First-principles data

When orthorhombic TmRuP (No. 62) is calculated with DFT (r2SCAN), the shear modulus G is 86 GPa and the elastic modulus is 220 GPa.
When tetragonal CdZnTe₂ (No. 122) is calculated with DFT (r2SCAN), the shear modulus G is 19 GPa and the elastic modulus is 50 GPa.
When tetragonal GaSn₂As (No. 122) is calculated with r²SCAN+rVV10, the shear modulus G is 30 GPa and the elastic modulus is 76 GPa.
When tetragonal SrAgTeF (No. 129) is calculated with r²SCAN+rVV10, the shear modulus G is 25 GPa and the elastic modulus is 64 GPa.